DFT results

- hexagonal La2O3 (No. 164), interstitial hydrogen (H_i), charge 0, spin 1/2, about D3d symmetry, nucleus: La with 7 O at 2.35 to 2.75 Å, 4.81 Å from the atom with the most spin, mean of 6 alike: HSE06 hybrid DFT (remark: this charge is never the stable one; the isotropic part lacks core polarization) ¹³⁹La isotropic hyperfine coupling constant 21.2 MHz, anisotropic ¹³⁹La hyperfine coupling constant b (A∥ = a + 2b) 3.34 MHz